DFT results

La₂SbSe(110) surface (P4/mmm); r2SCAN+rVV10; surface energy per unit area: 0.65 J m-2
wurtzite AlN, Zn incorporated on the Al sublattice; the study of a defect (r2SCAN, against HSE06's band edges, with one trapped carrier's self-interaction removed); E_f(defect) at E_F = (E_V + E_C)/2 for the most favorable chemical potentials: 1.15 eV; defect-related photoluminescence (PL) peak energy: 3.76 eV; classical barrier for nonradiative carrier capture: 6.66 eV
Ce₂AsSe (P4/mmm); r2SCAN+rVV10 (remark: the magnetic order is undecided); magnetization M: 0.00 Bohr magnetons per atom
Ni₂LiSi (Fm3̄m); r²SCAN; formation energy per atom: -0.48 eV atom⁻¹